HSE06 on r2SCAN geometries gives an O atom (bonded to 2 In and 1 Ga; to 2 In, 1 Ga and 1 Zn without the defect; 2.10 Å from the defect) at interstitial H (charge +1; as a hydroxyl; nearest metals Zn at 2.5 Å, Ga at 2.6 Å, In at 2.6 Å, Zn at 2.9 Å and In at 3.1 Å) in a-InGaZnO$_{4}$ model prepared by cooling at 270 K/ps (remark: such values missed their lab check; a learned potential made the glass) an oxygen-17 quadrupolar coupling C_Q of 4.04 MHz.